C29H32N4O4 in I-4 was studied in r2SCAN+rVV10, where its electric field gradient V_zz at O equals 17.7 ×10²¹ V/m², its EFG asymmetry parameter η at the O site equals 0.85, its O NQCC (absolute value) equals 10.9 MHz, its highest NQR transition frequency for O equals 2.96 MHz, its electric field gradient V_zz at N equals -8.67 ×10²¹ V/m² and its EFG asymmetry parameter η at the N site equals 0.27.

Within r2SCAN, monoclinic SrCa3Ag in #11 is found to have an electric field gradient V_zz at Sr of -2.03 ×10²¹ V/m², an EFG asymmetry parameter η at the Sr site of 0.07, a Sr NQCC (absolute value) of 15.0 MHz, a highest NQR transition frequency for Sr of 2.50 MHz, an electric field gradient V_zz at Ag of -4.61 ×10²¹ V/m² and an EFG asymmetry parameter η at the Ag site of 0.90.

Within r2SCAN, rhombohedral Cu2MnTi3S8 in #166 is found to have an electric field gradient V_zz at Cu of 0.71 ×10²¹ V/m², an EFG asymmetry parameter η at the Cu site of 0.00, a Cu NQCC (absolute value) of 3.78 MHz, a highest NQR transition frequency for Cu of 1.89 MHz, an electric field gradient V_zz at Mn of -0.52 ×10²¹ V/m² and an EFG asymmetry parameter η at the Mn site of 0.00.

monoclinic YSc2ZrS4 in #10 was studied in r2SCAN, where its electric field gradient V_zz at Y equals -0.61 ×10²¹ V/m², its EFG asymmetry parameter η at the Y site equals 0.34, its electric field gradient V_zz at Zr equals 0.71 ×10²¹ V/m², its EFG asymmetry parameter η at the Zr site equals 0.60, its Zr NQCC (absolute value) equals 3.02 MHz and its highest NQR transition frequency for Zr equals 0.854 MHz.

Within r2SCAN+rVV10, rhombohedral TlYIn2I6 in #146 is found to have an electric field gradient V_zz at Tl of 5.46 ×10²¹ V/m², an EFG asymmetry parameter η at the Tl site of 0.00, an electric field gradient V_zz at Y of -0.065 ×10²¹ V/m² and an EFG asymmetry parameter η at the Y site of 0.00.

Within r2SCAN+rVV10, monoclinic C14H14Cu2I2N4 in #15 is found to have an electric field gradient V_zz at Cu of 4.22 ×10²¹ V/m², an EFG asymmetry parameter η at the Cu site of 0.70, a Cu NQCC (absolute value) of 22.5 MHz, a highest NQR transition frequency for Cu of 12.1 MHz, an electric field gradient V_zz at I of 35.7 ×10²¹ V/m² and an EFG asymmetry parameter η at the I site of 0.41.

NiPd3Si4 in P21/m was studied in r2SCAN, where its electric field gradient V_zz at Ni equals -1.58 ×10²¹ V/m², its EFG asymmetry parameter η at the Ni site equals 0.04, its Ni NQCC (absolute value) equals 6.20 MHz and its highest NQR transition frequency for Ni equals 3.10 MHz.

MgMn4Si8O22 in P1 was studied in r2SCAN+U, where its electric field gradient V_zz at Mg equals 1.36 ×10²¹ V/m², its EFG asymmetry parameter η at the Mg site equals 0.74, its Mg NQCC (absolute value) equals 6.55 MHz and its highest NQR transition frequency for Mg equals 1.81 MHz.

Within r2SCAN, rhombohedral Ca3Ni8Zn in #160 is found to have an electric field gradient V_zz at Zn of -0.33 ×10²¹ V/m², an EFG asymmetry parameter η at the Zn site of 0.00, a Zn NQCC (absolute value) of 0.971 MHz and a highest NQR transition frequency for Zn of 0.291 MHz.

Within r2SCAN, orthorhombic SrVOF5 in #57 is found to have an electric field gradient V_zz at Sr of -8.80 ×10²¹ V/m², an EFG asymmetry parameter η at the Sr site of 0.05, a Sr NQCC (absolute value) of 64.9 MHz, a highest NQR transition frequency for Sr of 10.8 MHz, an electric field gradient V_zz at V of -6.89 ×10²¹ V/m² and an EFG asymmetry parameter η at the V site of 0.08.

monoclinic C7H7CuINO2 in #14 was studied in r2SCAN+rVV10, where its electric field gradient V_zz at N equals -6.50 ×10²¹ V/m², its EFG asymmetry parameter η at the N site equals 0.09, its N NQCC (absolute value) equals 3.21 MHz, its highest NQR transition frequency for N equals 2.48 MHz, its electric field gradient V_zz at Cu equals -5.62 ×10²¹ V/m² and its EFG asymmetry parameter η at the Cu site equals 0.16.

Within r2SCAN, rhombohedral BiScS3 in #161 is found to have an electric field gradient V_zz at Bi of -3.22 ×10²¹ V/m², an EFG asymmetry parameter η at the Bi site of 0.00, a Bi NQCC (absolute value) of 32.8 MHz, a highest NQR transition frequency for Bi of 5.47 MHz, an electric field gradient V_zz at Sc of 0.33 ×10²¹ V/m² and an EFG asymmetry parameter η at the Sc site of 0.00.